DFT results

gaseous C2F5Br⁻, doublet, anion of: bromopentafluoroethane; ωB97X-D3(BJ); shortest C–F bond length 1.338 Å; maximum C–F bond length 1.370 Å; carbon–carbon distance 1.516 Å; R_C–Br 2.693 Å
gaseous CF3OH, name: trifluoromethanol; ωB97X-D3(BJ); shortest C–F bond length 1.326 Å; maximum C–F bond length 1.346 Å; d(C–O) 1.347 Å; d(O–H) 0.965 Å
gaseous C2F3Br⁻, doublet, anion of: bromotrifluoroethylene; ωB97X-D3(BJ); shortest C–F bond length 1.338 Å; maximum C–F bond length 1.357 Å; carbon–carbon distance 1.317 Å; R_C–Br 2.563 Å
gaseous 2-C4F8⁺, doublet, cation of: (E)-octafluoro-2-butene; ωB97X-D3(BJ); shortest C–F bond length 1.269 Å; maximum C–F bond length 1.324 Å; shortest carbon–carbon bond length 1.417 Å; longest C–C bond 1.557 Å
gaseous CF2CFCF2⁺, singlet, cation of: pentafluoroallyl radical; ωB97X-D3(BJ); shortest C–F bond length 1.262 Å; maximum C–F bond length 1.318 Å; bond length d_C–C 1.388 Å
gaseous CF3CHF⁺, singlet, cation of: 1,2,2,2-tetrafluoroethyl radical; ωB97X-D3(BJ); shortest C–F bond length 1.231 Å; maximum C–F bond length 1.318 Å; carbon–carbon distance 1.558 Å; R_C–H 1.100 Å
gaseous c-C4H2F6, name: 1,1,2,2,3,3-hexafluorocyclobutane; ωB97X-D3(BJ); shortest C–F bond length 1.334 Å; maximum C–F bond length 1.349 Å; shortest carbon–carbon bond length 1.538 Å; longest C–C bond 1.564 Å; R_C–H 1.090 Å